[M06-2X] TiBa2GeO6 (Fm-3m, #225): computed minimum direct energy gap = 7.827 eV